Calculated properties

crystal  case  functional  remark  result
gaseous CH3CCl3  name: 1,1,1-trichloroethane  G0W0@ωB97X-D3(BJ)//ωB97X-D3(BJ)  -  electron binding energy of occupied level 7, numbered downward from the highest with degenerate levels taken together 19.8 eV
gaseous MoCl4(NMe2)  name: tetrachloro(dimethylamido)molybdenum  G0W0@ωB97X-D3(BJ)//ωB97X-D3(BJ)  not checked against measurements  electron binding energy of occupied level 7, numbered downward from the highest with degenerate levels taken together 12.2 eV; electron binding energy of occupied level 8, numbered downward from the highest with degenerate levels taken together 12.5 eV; electron binding energy of occupied level 9, numbered downward from the highest with degenerate levels taken together 12.9 eV; electron binding energy of occupied level 10, numbered downward from the highest with degenerate levels taken together 13.3 eV; electron binding energy of occupied level 11, numbered downward from the highest with degenerate levels taken together 13.5 eV; electron binding energy of occupied level 12, numbered downward from the highest with degenerate levels taken together 13.9 eV
gaseous TaO(NH2)2  name: diamidooxotantalum  G0W0@ωB97X-D3(BJ)//ωB97X-D3(BJ)  not checked against measurements  electron binding energy of occupied level 7, numbered downward from the highest with degenerate levels taken together 13.7 eV; electron binding energy of occupied level 8, numbered downward from the highest with degenerate levels taken together 14.6 eV; electron binding energy of occupied level 9, numbered downward from the highest with degenerate levels taken together 16.8 eV; electron binding energy of occupied level 10, numbered downward from the highest with degenerate levels taken together 26.3 eV; electron binding energy of occupied level 11, numbered downward from the highest with degenerate levels taken together 26.4 eV; electron binding energy of occupied level 12, numbered downward from the highest with degenerate levels taken together 26.8 eV
gaseous IrF2  name: iridium difluoride  G0W0@ωB97X-D3(BJ)//ωB97X-D3(BJ)  not checked against measurements  electron binding energy of occupied level 7, numbered downward from the highest with degenerate levels taken together 15.4 eV; electron binding energy of occupied level 8, numbered downward from the highest with degenerate levels taken together 16.6 eV; electron binding energy of occupied level 9, numbered downward from the highest with degenerate levels taken together 17.5 eV; electron binding energy of occupied level 10, numbered downward from the highest with degenerate levels taken together 18.1 eV; electron binding energy of occupied level 11, numbered downward from the highest with degenerate levels taken together 36.2 eV; electron binding energy of occupied level 12, numbered downward from the highest with degenerate levels taken together 36.9 eV
gaseous GeMe3(NC4H8)  name: trimethyl(pyrrolidino)germane  G0W0@ωB97X-D3(BJ)//ωB97X-D3(BJ)  -  electron binding energy of occupied level 7, numbered downward from the highest with degenerate levels taken together 13.7 eV; electron binding energy of occupied level 8, numbered downward from the highest with degenerate levels taken together 14.2 eV; electron binding energy of occupied level 9, numbered downward from the highest with degenerate levels taken together 14.7 eV; electron binding energy of occupied level 10, numbered downward from the highest with degenerate levels taken together 15.0 eV; electron binding energy of occupied level 11, numbered downward from the highest with degenerate levels taken together 16.3 eV; electron binding energy of occupied level 12, numbered downward from the highest with degenerate levels taken together 17.0 eV
gaseous GeCl2(NEtMe)  name: dichloro(ethylmethylamido)germanium  G0W0@ωB97X-D3(BJ)//ωB97X-D3(BJ)  not checked against measurements  electron binding energy of occupied level 7, numbered downward from the highest with degenerate levels taken together 12.2 eV; electron binding energy of occupied level 8, numbered downward from the highest with degenerate levels taken together 12.5 eV; electron binding energy of occupied level 9, numbered downward from the highest with degenerate levels taken together 12.6 eV; electron binding energy of occupied level 10, numbered downward from the highest with degenerate levels taken together 13.0 eV; electron binding energy of occupied level 11, numbered downward from the highest with degenerate levels taken together 13.1 eV; electron binding energy of occupied level 12, numbered downward from the highest with degenerate levels taken together 13.4 eV
gaseous GeH3(OMe)  name: methoxygermane  G0W0@ωB97X-D3(BJ)//ωB97X-D3(BJ)  not checked against measurements  electron binding energy of occupied level 7, numbered downward from the highest with degenerate levels taken together 22.4 eV; electron binding energy of occupied level 8, numbered downward from the highest with degenerate levels taken together 30.7 eV
gaseous SnF3  name: tin trifluoride  G0W0@ωB97X-D3(BJ)//ωB97X-D3(BJ)  not checked against measurements  electron binding energy of occupied level 7, numbered downward from the highest with degenerate levels taken together 18.8 eV; electron binding energy of occupied level 8, numbered downward from the highest with degenerate levels taken together 36.0 eV; electron binding energy of occupied level 9, numbered downward from the highest with degenerate levels taken together 36.6 eV
gaseous FeI  name: iron monoiodide  G0W0@ωB97X-D3(BJ)//ωB97X-D3(BJ)  not checked against measurements; a ground state's spin is unsure  electron binding energy of occupied level 7, numbered downward from the highest with degenerate levels taken together 14.4 eV; electron binding energy of occupied level 8, numbered downward from the highest with degenerate levels taken together 15.0 eV; electron binding energy of occupied level 9, numbered downward from the highest with degenerate levels taken together 20.3 eV; electron binding energy of occupied level 10, numbered downward from the highest with degenerate levels taken together 20.6 eV
gaseous RuBr2(CO)3  name: dibromotricarbonylruthenium  G0W0@ωB97X-D3(BJ)//ωB97X-D3(BJ)  not checked against measurements  electron binding energy of occupied level 7, numbered downward from the highest with degenerate levels taken together 12.1 eV; electron binding energy of occupied level 8, numbered downward from the highest with degenerate levels taken together 17.1 eV; electron binding energy of occupied level 9, numbered downward from the highest with degenerate levels taken together 17.6 eV; electron binding energy of occupied level 10, numbered downward from the highest with degenerate levels taken together 20.3 eV; electron binding energy of occupied level 11, numbered downward from the highest with degenerate levels taken together 23.0 eV; electron binding energy of occupied level 12, numbered downward from the highest with degenerate levels taken together 36.2 eV
gaseous CoI2  name: cobalt diiodide  G0W0@ωB97X-D3(BJ)//ωB97X-D3(BJ)  not checked against measurements  electron binding energy of occupied level 7, numbered downward from the highest with degenerate levels taken together 11.6 eV; electron binding energy of occupied level 8, numbered downward from the highest with degenerate levels taken together 12.2 eV; electron binding energy of occupied level 9, numbered downward from the highest with degenerate levels taken together 13.0 eV; electron binding energy of occupied level 10, numbered downward from the highest with degenerate levels taken together 14.3 eV; electron binding energy of occupied level 11, numbered downward from the highest with degenerate levels taken together 14.5 eV; electron binding energy of occupied level 12, numbered downward from the highest with degenerate levels taken together 15.1 eV
gaseous CFClI  name: chlorofluoroiodomethyl radical  G0W0@ωB97X-D3(BJ)//ωB97X-D3(BJ)  not checked against measurements  electron binding energy of occupied level 7, numbered downward from the highest with degenerate levels taken together 13.9 eV; electron binding energy of occupied level 8, numbered downward from the highest with degenerate levels taken together 16.8 eV; electron binding energy of occupied level 9, numbered downward from the highest with degenerate levels taken together 17.2 eV; electron binding energy of occupied level 10, numbered downward from the highest with degenerate levels taken together 17.7 eV; electron binding energy of occupied level 11, numbered downward from the highest with degenerate levels taken together 17.9 eV; electron binding energy of occupied level 12, numbered downward from the highest with degenerate levels taken together 21.0 eV
gaseous Mo(allyl)(CO)  name: (allyl)(carbonyl)molybdenum  G0W0@ωB97X-D3(BJ)//ωB97X-D3(BJ)  not checked against measurements; a ground state's spin is unsure  electron binding energy of occupied level 7, numbered downward from the highest with degenerate levels taken together 12.9 eV; electron binding energy of occupied level 8, numbered downward from the highest with degenerate levels taken together 13.5 eV; electron binding energy of occupied level 9, numbered downward from the highest with degenerate levels taken together 13.6 eV; electron binding energy of occupied level 10, numbered downward from the highest with degenerate levels taken together 13.6 eV; electron binding energy of occupied level 11, numbered downward from the highest with degenerate levels taken together 14.4 eV; electron binding energy of occupied level 12, numbered downward from the highest with degenerate levels taken together 16.1 eV
gaseous Ni(MeCp)  name: (methylcyclopentadienyl)nickel  G0W0@ωB97X-D3(BJ)//ωB97X-D3(BJ)  not checked against measurements  electron binding energy of occupied level 7, numbered downward from the highest with degenerate levels taken together 8.4 eV; electron binding energy of occupied level 8, numbered downward from the highest with degenerate levels taken together 8.6 eV; electron binding energy of occupied level 9, numbered downward from the highest with degenerate levels taken together 8.8 eV; electron binding energy of occupied level 10, numbered downward from the highest with degenerate levels taken together 9.1 eV; electron binding energy of occupied level 11, numbered downward from the highest with degenerate levels taken together 9.3 eV; electron binding energy of occupied level 12, numbered downward from the highest with degenerate levels taken together 9.5 eV
gaseous SiF2(OiPr)  name: difluoro(isopropoxo)silicon  G0W0@ωB97X-D3(BJ)//ωB97X-D3(BJ)  not checked against measurements  electron binding energy of occupied level 7, numbered downward from the highest with degenerate levels taken together 14.2 eV; electron binding energy of occupied level 8, numbered downward from the highest with degenerate levels taken together 14.3 eV; electron binding energy of occupied level 9, numbered downward from the highest with degenerate levels taken together 15.4 eV; electron binding energy of occupied level 10, numbered downward from the highest with degenerate levels taken together 15.6 eV; electron binding energy of occupied level 11, numbered downward from the highest with degenerate levels taken together 15.7 eV; electron binding energy of occupied level 12, numbered downward from the highest with degenerate levels taken together 16.2 eV
gaseous HfCp(NH2)3  name: triamido(cyclopentadienyl)hafnium  G0W0@ωB97X-D3(BJ)//ωB97X-D3(BJ)  not checked against measurements  electron binding energy of occupied level 7, numbered downward from the highest with degenerate levels taken together 13.2 eV; electron binding energy of occupied level 8, numbered downward from the highest with degenerate levels taken together 13.8 eV; electron binding energy of occupied level 9, numbered downward from the highest with degenerate levels taken together 13.8 eV; electron binding energy of occupied level 10, numbered downward from the highest with degenerate levels taken together 15.4 eV; electron binding energy of occupied level 11, numbered downward from the highest with degenerate levels taken together 17.6 eV; electron binding energy of occupied level 12, numbered downward from the highest with degenerate levels taken together 18.1 eV
gaseous YH(OMe)2  name: hydridodimethoxoyttrium  G0W0@ωB97X-D3(BJ)//ωB97X-D3(BJ)  not checked against measurements  electron binding energy of occupied level 7, numbered downward from the highest with degenerate levels taken together 21.6 eV; electron binding energy of occupied level 8, numbered downward from the highest with degenerate levels taken together 29.3 eV; electron binding energy of occupied level 9, numbered downward from the highest with degenerate levels taken together 32.6 eV; electron binding energy of occupied level 10, numbered downward from the highest with degenerate levels taken together 33.1 eV
gaseous LaH(vinyl)2  name: hydridodivinyllanthanum  G0W0@ωB97X-D3(BJ)//ωB97X-D3(BJ)  not checked against measurements  electron binding energy of occupied level 7, numbered downward from the highest with degenerate levels taken together 23.2 eV; electron binding energy of occupied level 8, numbered downward from the highest with degenerate levels taken together 25.0 eV; electron binding energy of occupied level 9, numbered downward from the highest with degenerate levels taken together 25.8 eV
gaseous IrO3  name: iridium trioxide  G0W0@ωB97X-D3(BJ)//ωB97X-D3(BJ)  not checked against measurements  electron binding energy of occupied level 7, numbered downward from the highest with degenerate levels taken together 13.7 eV; electron binding energy of occupied level 8, numbered downward from the highest with degenerate levels taken together 14.8 eV; electron binding energy of occupied level 9, numbered downward from the highest with degenerate levels taken together 15.9 eV; electron binding energy of occupied level 10, numbered downward from the highest with degenerate levels taken together 16.2 eV; electron binding energy of occupied level 11, numbered downward from the highest with degenerate levels taken together 16.3 eV; electron binding energy of occupied level 12, numbered downward from the highest with degenerate levels taken together 16.4 eV
gaseous TaMeCl3  name: trichloro(methyl)tantalum  G0W0@ωB97X-D3(BJ)//ωB97X-D3(BJ)  not checked against measurements  electron binding energy of occupied level 7, numbered downward from the highest with degenerate levels taken together 13.4 eV; electron binding energy of occupied level 8, numbered downward from the highest with degenerate levels taken together 14.3 eV; electron binding energy of occupied level 9, numbered downward from the highest with degenerate levels taken together 14.6 eV; electron binding energy of occupied level 10, numbered downward from the highest with degenerate levels taken together 22.3 eV; electron binding energy of occupied level 11, numbered downward from the highest with degenerate levels taken together 24.9 eV
gaseous TiCl3(OiPr)  name: trichloro(isopropoxo)titanium  G0W0@ωB97X-D3(BJ)//ωB97X-D3(BJ)  not checked against measurements  electron binding energy of occupied level 7, numbered downward from the highest with degenerate levels taken together 12.9 eV; electron binding energy of occupied level 8, numbered downward from the highest with degenerate levels taken together 13.3 eV; electron binding energy of occupied level 9, numbered downward from the highest with degenerate levels taken together 13.6 eV; electron binding energy of occupied level 10, numbered downward from the highest with degenerate levels taken together 13.9 eV; electron binding energy of occupied level 11, numbered downward from the highest with degenerate levels taken together 14.4 eV; electron binding energy of occupied level 12, numbered downward from the highest with degenerate levels taken together 14.5 eV
gaseous MoH2F2  name: difluorodihydridomolybdenum  G0W0@ωB97X-D3(BJ)//ωB97X-D3(BJ)  not checked against measurements; a ground state's spin is unsure  electron binding energy of occupied level 7, numbered downward from the highest with degenerate levels taken together 15.2 eV; electron binding energy of occupied level 8, numbered downward from the highest with degenerate levels taken together 15.6 eV; electron binding energy of occupied level 9, numbered downward from the highest with degenerate levels taken together 16.3 eV; electron binding energy of occupied level 10, numbered downward from the highest with degenerate levels taken together 16.6 eV; electron binding energy of occupied level 11, numbered downward from the highest with degenerate levels taken together 36.1 eV; electron binding energy of occupied level 12, numbered downward from the highest with degenerate levels taken together 36.6 eV
gaseous BrF3  name: bromine trifluoride  G0W0@ωB97X-D3(BJ)//ωB97X-D3(BJ)  -  electron binding energy of occupied level 7, numbered downward from the highest with degenerate levels taken together 18.2 eV; electron binding energy of occupied level 8, numbered downward from the highest with degenerate levels taken together 19.2 eV
gaseous YCl3(NH3)  name: amminetrichloroyttrium  G0W0@ωB97X-D3(BJ)//ωB97X-D3(BJ)  not checked against measurements  electron binding energy of occupied level 7, numbered downward from the highest with degenerate levels taken together 23.5 eV; electron binding energy of occupied level 8, numbered downward from the highest with degenerate levels taken together 23.8 eV; electron binding energy of occupied level 9, numbered downward from the highest with degenerate levels taken together 30.1 eV; electron binding energy of occupied level 10, numbered downward from the highest with degenerate levels taken together 33.3 eV